Formula, Functional, Remark, Activation energy in the easiest direction minus the bulk's [eV], "Activation energy in the easiest direction minus the bulk's, plus the segregation energy [eV]"
S diffusion along the Σ17 (410)[001] symmetric tilt grain boundary in fcc Cu, RPBE, the same calculation in r2SCAN missed its lab check; may depend on the cell's width, -0.77, -1.64